Calculated properties

N$_{2}$H$_{4}$* dissociation to NH$_{2}$NH* + H* at the (10-15) surface of ruthenium was studied in harmonic transition-state theory on rev-vdW-DF2 (remark: this method missed its lab check on barriers), where its decadic logarithm of the forward rate coefficient in s⁻¹ at 200 °C equals 8.0, its decadic logarithm of the forward rate coefficient in s⁻¹ at 300 °C equals 8.9, its decadic logarithm of the forward rate coefficient in s⁻¹ at 400 °C equals 9.6, its log10(k$_{rev}$/s⁻¹) at 300 °C, per site at unit coverages equals 3.5 and its log10 of the reactive sticking coefficient at 300 °C equals 0.0. the surface reaction cyclo[CH$_{2}$CH$_{2}$CH$_{2}$CH$_{2}$CH$_{2}$](ads) → cyclo[CH$_{2}$CH$_{2}$CH$_{2}$CH$_{2}$CH](ads) + H(ads) on Mo(321) was studied in harmonic transition-state theory on rev-vdW-DF2 (remark: this method missed its lab check on barriers), where its decadic logarithm of the forward rate coefficient in s⁻¹ at 200 °C equals 10.6, its decadic logarithm of the forward rate coefficient in s⁻¹ at 300 °C equals 11.0, its decadic logarithm of the forward rate coefficient in s⁻¹ at 400 °C equals 11.2, its log10(k$_{rev}$/s⁻¹) at 300 °C, per site at unit coverages equals 1.1 and its log10 of the reactive sticking coefficient at 300 °C equals -0.5. Within harmonic transition-state theory on r2SCAN+rVV10//rev-vdW-DF2, MoNF$_{4}$* dissociation to MoNF$_{3}$* and F* on the Mo/N termination of β-Mo$_{2}$N(001) (remark: the same calculation in rev-vdW-DF2 missed its lab check on barriers; the barrier may be too low, as DFT didn't follow the whole path) is found to have a decadic logarithm of the forward rate coefficient in s⁻¹ at 200 °C of 9.4, a decadic logarithm of the forward rate coefficient in s⁻¹ at 300 °C of 10.0, a decadic logarithm of the forward rate coefficient in s⁻¹ at 400 °C of 10.4 and a log10(k$_{rev}$/s⁻¹) at 300 °C, per site at unit coverages of 4.7. AlCl$_{2}$* dissociation to AlCl* + Cl* at the (211) surface of rhodium was studied in harmonic transition-state theory on rev-vdW-DF2 (remark: this method missed its lab check on barriers), where its decadic logarithm of the forward rate coefficient in s⁻¹ at 200 °C equals 12.2, its decadic logarithm of the forward rate coefficient in s⁻¹ at 300 °C equals 12.2, its decadic logarithm of the forward rate coefficient in s⁻¹ at 400 °C equals 12.3 and its log10(k$_{rev}$/s⁻¹) at 300 °C, per site at unit coverages equals 8.5. Within harmonic transition-state theory on r2SCAN+rVV10//rev-vdW-DF2, the surface reaction Ir(CH$_{2}$CHCHCH$_{2}$)(ads) + O(ads) → Ir(CH$_{2}$CHCCH$_{2}$)(ads) + OH(ads) on Ir(211) (remark: the same calculation in rev-vdW-DF2 missed its lab check on barriers) is found to have a log10 of the forward rate coefficient in s⁻¹ per surface site at 200 °C, for unit coverages of the reactants of -7.2, a log10 of the forward rate coefficient in s⁻¹ per surface site at 300 °C, for unit coverages of the reactants of -3.6, a log10 of the forward rate coefficient in s⁻¹ per surface site at 400 °C, for unit coverages of the reactants of -1.1 and a log10(k$_{rev}$/s⁻¹) at 300 °C, per site at unit coverages of -0.4. Within harmonic transition-state theory on rev-vdW-DF2, the elementary step *CH$_{2}$NCH → *CH$_{2}$NC + *H on the Ni/Si-terminated (010) facet of NiSi in the cell setting with b < a < c (remark: this method missed its lab check on barriers) is found to have a decadic logarithm of the forward rate coefficient in s⁻¹ at 200 °C of 2.0, a decadic logarithm of the forward rate coefficient in s⁻¹ at 300 °C of 4.0, a decadic logarithm of the forward rate coefficient in s⁻¹ at 400 °C of 5.4 and a log10(k$_{rev}$/s⁻¹) at 300 °C, per site at unit coverages of 6.4.